Calculated properties

* Ir₇Nb₅ (Pmm2), substitutional Cu on the Ir site (Cu_Ir) (site 5 of 5), substitution level 1/14: MACE-MPA-0 (machine-learned potential) energy of substitution 0.95 eV
* caesium chromium triiodide (CsCrI₃) (Pbcn), substitutional Te on the I site (Te_I) (site 1 of 2), substitution level 1/24: PET-OMat-S (machine-learned potential) (remark: doubtful: a reported test of magnetic order or of stability may not show what is said of it) energy of substitution 0.85 eV
* Ga₂Sc₆N (Fm3̄m), substitutional Hg on the Ga site (Hg_Ga), substitution level 1/8: DFT-r2SCAN energy of substitution 0.12 eV
* PtY₃Mg₃Si₂ (P31m), substitutional As on the Si site (As_Si), substitution level 1/12: r2SCAN+D3(BJ)-ATM+SOC energy of substitution -1.46 eV
* ordered Mg₀.₅Zn₀.₅O (Pmma), substitutional Ga on the Zn site (Ga_Zn) (site 1 of 2), substitution level 1/8: MS2 (remark: doubtful: it includes the strain energy of another functional's geometry) energy of substitution 1.24 eV
* CuLa₂SbS₅ (Ima2), substitutional Bi on the Sb site (Bi_Sb), substitution level 1/4: r2SCAN+SOC (remark: doubtful: it includes the strain energy of another functional's geometry) energy of substitution 0.22 eV
* Al₇Zn₂ (P3̄1m), substitutional Cd on the Zn site (Cd_Zn), substitution level 1/6: DFT-r2SCAN energy of substitution 0.50 eV
* cadmium monosulfide (CdS) (Pmmn), substitutional Cl on the S site (Cl_S) (site 1 of 2), substitution level 1/12: DFT-r2SCAN energy of substitution 0.92 eV
* magnesium carbodiimide (MgCN₂) (R3̄m), substitutional Se on the N site (Se_N), substitution level 1/32: DFT-PBEsol energy of substitution 5.16 eV
* BaSrAg2Te2F2 (P4mm), Pb substituting for Sr, 1 in 4: DFT-HSE06 (remark: doubtful: it includes the strain energy of another functional's geometry) energy of substitution 3.97 eV
* Bi₂GeO₅ (Cm), substitutional As on the O site (As_O) (site 3 of 4), substitution level 1/20: DFT-PBEsol energy of substitution 4.71 eV
* Ag₃LiBr₄ (I4̄2m), substitutional Zn on the Li site (Zn_Li), substitution level 1/4: PET-OMat-S+D3(BJ) (machine-learned potential) energy of substitution 2.49 eV